Task: estimate the the tool for HSE06 with many-body dispersion result for Ca3Cu2Pb2P4 in P-3m1 (scheme: MBD-FI, parts: layers).
Answer: E$_{exf}$ (HSE06, no dispersion) 3.8 meV/Å^2

Q: What does RPBE give for HfTiC2 in R-3m (compare: mixture)?
A: The RPBE equilibrium volume is 11.61 Å3/atom and the formation energy computed using the RPBE functional is -0.782 eV per atom.

Q: What does r2SCAN give for Mo$_{2}$C in P$\bar{3}$1m, #162?
A: The A({0001})/A$_{total}$ from the Wulff construction is 6.4 %.

Task: estimate the r2SCAN+rVV10 result for NiAs-type BiNi in P6$_{3}$/mmc, #194.
Answer: magnetization M 0.00 μB/atom

Task: estimate the r2SCAN result for a (001)-oriented surface of W$_{3}$Ta$_{4}$ in I4/mmm, #139.
Answer: specific surface energy 3.18 J/m2

Q: What does r2SCAN give for interstitial F in Sc5As4Te in Immm?
A: The F binding energy (one added atom) is 2.40 eV, the ΔV on adding one F atom is 11.9 Å^3 and the change in total magnetization of the cell upon insertion of one F atom is 0.00 Bohr magnetons.

Q: What does r2SCAN+rVV10 give for PdLi$_{2}$Ge in F$\bar{4}$3m, #216?
A: The shear modulus is 39 GPa and the Young's modulus E is 103 GPa.

Task: estimate the r2SCAN result for AlMnFe$_{2}$ in I4/mmm, #139.
Answer: ρ$_{calc}$ 6.35 g/cc, formation energy ΔE$_{cp}$ relative to the most competing phases 85 meV per atom, cohesive energy 4.14 eV per atom and density of states at the Fermi level 0.73 per eV per atom

Task: estimate the r2SCAN result for SrYF5 in C2/c.
Answer: optical dielectric constant calculated with r2SCAN 2.37

Task: estimate the r2SCAN result for AlHg$_{2}$AgSe$_{4}$ in I$\bar{4}$2m, #121.
Answer: optical dielectric constant calculated with r2SCAN 8.95

Task: estimate the r2SCAN+rVV10 result for Tm$_{2}$SrO$_{4}$ in Pnma, #62 (remark: 4f levels left out).
Answer: calculated bandgap energy 4.34 eV

Task: estimate the r2SCAN+rVV10 result for InNiEr in P$\bar{6}$2m, #189.
Answer: V/N 19.1 Å3/atom

Task: estimate the HSE06 result for TiSr$_{4}$N$_{4}$ in P$\bar{1}$, #2.
Answer: magnetization M 0.00 μB/atom

Task: estimate the r2SCAN+rVV10 result for ordered SiTe$_{0.875}$Se$_{0.125}$ in R3m, #160.
Answer: ρ$_{calc}$ 5.08 g/cc, formation energy ΔE$_{cp}$ relative to the most competing phases 341 meV per atom and cohesive energy 3.45 eV per atom

Q: What does r2SCAN give for Mn$_{3}$Cd$_{2}$O$_{8}$ in C2/m, #12?
A: The bulk modulus K is 161 GPa.

Task: estimate the r2SCAN+rVV10 result for GeSe2 in P42/nmc.
Answer: magnetization M 0.00 μB/atom

Task: estimate the r2SCAN result for Ta3MnRu4 in P4/mmm.
Answer: bulk modulus K 251 GPa

Q: What does r2SCAN+rVV10 give for the (021) surface of beta-Zn2V2O7 in C2/m?
A: The specific surface energy is 0.72 J/m2.

Task: estimate the derived from HSE06, and from the study of a defect (r2SCAN+rVV10, against HSE06's band edges) result for the Sb_Te defect in HgBeTe2 in I-42d, No. 122.
Answer: distance from the dopant's acceptor transition level to the nearer of the VBM and CBM 0.13 eV

Task: estimate the r2SCAN result for a (100)-oriented surface of orthorhombic KSCN.
Answer: specific surface energy 0.18 J/m2

Task: estimate the the study of a defect (r2SCAN+rVV10, against HSE06's band edges) result for a H interstitial defect (H$_\text{i}$) in ZrSe$_{2}$ in P$\bar{3}$m1, #164.
Answer: defect formation energy E$_{f}$ (E$_{F}$ at midgap, most favorable chemical potentials) 1.28 eV

Task: estimate the r2SCAN+rVV10 result for CoBiO$_{3}$ in Pnma, #62.
Answer: ΔH$_{f}$ -1.28 eV per atom

Task: estimate the r2SCAN+rVV10, for its lowest face result for ordered Hf$_{0.5}$Ti$_{0.5}$N in R$\bar{3}$m, #166.
Answer: surface energy 1.86 J/m2 and work function 2.45 eV

Q: What does r2SCAN give for SrTlPS$_{4}$ in Pnma, #62?
A: The ΔH$_{f}$ is -1.10 eV per atom.

Q: What does r2SCAN give for NaSr2Ge3O8(OH) in P-1?
A: The shear modulus is 31 GPa and the Young's modulus E is 81 GPa.

Q: What does r2SCAN give for Zr$_{6}$ON in R$\bar{3}$, #148?
A: The V/N is 18.1 Å3/atom.

Q: What does r2SCAN give for a (100)-oriented surface of Al$_{2}$Co in Fd$\bar{3}$m, #227 (without spin polarization)?
A: The specific surface energy is 1.90 J/m2.

Task: estimate the r2SCAN result for a neutral Zr vacancy (V$_\text{Zr}$) in SnZrO$_{3}$ in R$\bar{3}$, #148.
Answer: vacancy-induced change in total magnetic moment 0.00 Bohr magnetons

Q: What does r2SCAN give for a (010)-oriented surface of Pd$_{5}$Fe in Cmmm, #65?
A: The DFT-r2SCAN adsorption energy of atomic oxygen is 1.22 eV, the r²SCAN adsorption energy of CO is -1.83 eV and the r2SCAN adsorption energy of O relative to that of CO is 3.041 eV.

Task: estimate the r2SCAN result for C$_{6}$N$_{16}$ in P6$_{3}$/m, #176.
Answer: ρ$_{calc}$ 1.73 g/cc, formation energy ΔE$_{cp}$ relative to the most competing phases 425 meV per atom and cohesive energy 5.15 eV per atom

Q: What does r2SCAN give for Ba5ZnIr4O18 in P1?
A: The magnetization M is 0.00 μB/atom.

Task: estimate the HSE06 result for MnCs$_{2}$S$_{2}$ in Ibam, #72.
Answer: calculated bandgap energy 3.40 eV